Calculated properties

Formula & Space group & Functional & E_surf [J/m²] \\
\hline
(001) AgCuZnSiTe4 surface & I-4 & r²SCAN+rVV10 & 0.46 \\